Calculations on a free-standing (111) film of 5 cation layers cut from polar orthorhombic (Pca21) ZrO2 (polar axis c, with 1 × (OH⁻ added on the positive face and H⁺ added on the negative face) per 46 Å² cell) with r2SCAN on r2SCAN+rVV10 geometries (remark: not checked against measurements; sensitive to the arrangement of H) yield a vacuum-level shift on going from the negatively to the positively polarised face of 0.39 eV.
With HSE06 on r2SCAN+rVV10 geometries, we obtain for an unsupported 6-cation-layer (001) slab cleaved from ferroelectric o-HfO2 (Pca21) ([001] polar axis, two-sided H2O adsorption, 3 per side per 26 Å² cell, sides defined by the as-cut polarization) (remark: not checked against measurements; the film left that phase as it relaxed, and what it became depends on the search; some molecules are loosely bound and turn easily; sensitive to the arrangement of H) a vacuum-level shift on going from the negatively to the positively polarised face of -1.30 eV.
With PBEsol on r2SCAN+rVV10 geometries, we obtain for an unsupported 2-cation-layer (111) slab cleaved from ferroelectric o-Hf0.5Zr0.5O2 (Pca21) (P along c, Hf and Zr ordered on alternate planes, F substituted for 4 O per 45 Å² on each face, 2 F per O removed) (remark: not checked against measurements; it may have no barrier to the lower form; only metastable) a vacuum-level shift on going from the negatively to the positively polarised face of -0.38 eV.
With LDA on r2SCAN+rVV10 geometries, we obtain for a wurtzite GaN (0001) slab model (space group P63mc, 6 cation layers, no substrate) (2 by 2 cell, the positive face taking up 3 F⁻ and the negative face the same number of H⁺ for every 35 Å²) (remark: not checked against measurements; sensitive to the arrangement of H) a vacuum-level shift on going from the negatively to the positively polarised face of 3.45 eV.